Mo3PtB4 [Pmmm, orthorhombic], +0.5% uniaxial strain along [100]
functional: PET-OMat-S (machine-learned potential)
strain energy E_s: 0.201 meV/atom
uniaxial tensile stress (negative in compression): 1.196 GPa

LiO2Br [Cmcm, orthorhombic]
functional: HSE06+D3(BJ)
calculated lowest direct bandgap: 4.169 eV